{"formula": "Y3AgAl3Ge2", "sg": "P-62m", "case": "(10-10) surface, 6.0 Å film", "xc": "HSE06", "remark": "doubtful: it includes the strain energy of another functional's geometry", "surface energy γ [J/m²]": 1.15}
{"formula": "La3RuSn", "sg": "P21/m", "case": "(010) surface, 3.6 Å film", "xc": "PBEsol", "surface energy γ [J/m²]": 1.04}
{"formula": "rhombohedral AsHf₂P(112̄0) surface", "sg": "No. 160", "case": "5.5 Å thick layer", "xc": "mBEEF", "remark": "doubtful: it includes the strain energy of another functional's geometry", "surface energy γ [J/m²]": 1.59}
{"formula": "monoclinic Br₅SbSr₄(1 0 0) surface", "sg": "No. 12", "case": "9.2 Å thick layer", "xc": "r²SCAN+D3(BJ)-ATM+SOC", "remark": "doubtful: it includes the strain energy of another functional's geometry", "surface energy γ [J/m²]": 0.22}
{"formula": "NiSb2", "sg": "Pa-3", "case": "(001) surface, 6.2 Å film", "xc": "BEEF-vdW", "remark": "doubtful: it includes the strain energy of another functional's geometry", "surface energy γ [J/m²]": 0.66}
{"formula": "rhombohedral FOSm(0001) surface", "case": "12.8 Å thick layer", "xc": "r²SCAN+SOC", "remark": "doubtful: it includes the strain energy of another functional's geometry", "surface energy γ [J/m²]": 1.22}
{"formula": "tetragonal AgRuScY(1 1 0) surface", "sg": "No. 99", "case": "11.7 Å thick layer", "xc": "r²SCAN+rVV10", "remark": "doubtful: it includes the strain energy of another functional's geometry", "surface energy γ [J/m²]": 1.58}
{"formula": "Ni2GaS3", "sg": "Cc", "case": "(010) surface, 5.4 Å film", "xc": "r²SCAN+rVV10", "surface energy γ [J/m²]": 0.84}
{"formula": "monoclinic Mo₃Ta₄(1 0 0) surface", "sg": "No. 12", "case": "5.1 Å thick layer", "xc": "WC", "remark": "doubtful: it includes the strain energy of another functional's geometry", "surface energy γ [J/m²]": 3.29}
{"formula": "rhombohedral Rh₃Sn₄(101̄1) surface", "sg": "No. 166", "case": "3.5 Å thick layer", "xc": "PBEsol", "surface energy γ [J/m²]": 1.04}
{"formula": "tetragonal O₂Pb(1 0 0) surface", "sg": "No. 87", "case": "11.2 Å thick layer", "xc": "PBEsol", "surface energy γ [J/m²]": 0.55}
{"formula": "orthorhombic Nb₂Pd(1 0 0) surface", "sg": "No. 69", "case": "5.4 Å thick layer", "xc": "MACE-MPA-0 (machine-learned potential)", "surface energy γ [J/m²]": 2.21}
{"formula": "orthorhombic Cd₅S₃Se₂(1 0 0) surface", "sg": "No. 71", "case": "3.9 Å thick layer", "xc": "LDA", "remark": "doubtful: it includes the strain energy of another functional's geometry", "surface energy γ [J/m²]": 0.53}
{"formula": "trigonal CMoV(112̄0) surface", "sg": "No. 156", "case": "4.4 Å thick layer", "xc": "BEEF-vdW", "remark": "doubtful: it includes the strain energy of another functional's geometry", "surface energy γ [J/m²]": 3.35}
{"formula": "β-CsBiS2", "sg": "P21/c", "case": "(001) surface, 10.8 Å film", "xc": "r2SCAN", "surface energy γ [J/m²]": 0.23}
{"formula": "SrSnS2", "sg": "P21/m", "case": "(100) surface, 4.2 Å film", "xc": "LDA", "remark": "doubtful: it includes the strain energy of another functional's geometry", "surface energy γ [J/m²]": 0.57}
{"formula": "V8N", "sg": "P42/mnm", "case": "(100) surface, 17.2 Å film", "xc": "SOGGA", "remark": "doubtful: it includes the strain energy of another functional's geometry", "surface energy γ [J/m²]": 3.09}
{"formula": "monoclinic Mo₃Ta₅(0 1 0) surface", "sg": "No. 12", "case": "4.8 Å thick layer", "xc": "PBEsol", "surface energy γ [J/m²]": 3.34}
{"formula": "monoclinic CaCuTe₃Y(0 1 0) surface", "sg": "No. 11", "case": "6.3 Å thick layer", "xc": "r2SCAN", "surface energy γ [J/m²]": 0.73}
{"formula": "Rh3Ga2Al2", "sg": "R-3m", "case": "(0001) surface, 13.5 Å film", "xc": "PET-OMat-S (machine-learned potential)", "surface energy γ [J/m²]": 1.01}
{"formula": "hexagonal LaPbPd(101̄0) surface", "sg": "No. 189", "case": "6.7 Å thick layer", "xc": "SevenNet-l3i5 (machine-learned potential)", "surface energy γ [J/m²]": 0.72}
{"formula": "InAl3As2Sb2", "sg": "P3m1", "case": "(11-20) surface, 4.2 Å film", "xc": "MACE-MPA-0 (machine-learned potential)", "surface energy γ [J/m²]": 0.38}
{"formula": "tetragonal CdK₂S₄Sn(0 0 1) surface", "sg": "No. 121", "case": "6.7 Å thick layer", "xc": "r2SCAN", "surface energy γ [J/m²]": 0.76}
{"formula": "tetragonal Co₄Hf₅Pd(1 1 0) surface", "sg": "No. 123", "case": "8.8 Å thick layer", "xc": "vdW-DF2", "remark": "doubtful: it includes the strain energy of another functional's geometry", "surface energy γ [J/m²]": 1.47}